Task: estimate the DFT (r2SCAN) result for Ta3Mn (space group Cmmm, #65).
Answer: mass density 15.30 g/cc, average nearest-neighbor distance 2.595 Å, unit-cell edge length a 3.241 Å, b-axis length 4.655 Å, c-axis length 8.604 Å and d_avg (Ta site to first-shell neighbours) 2.930 Å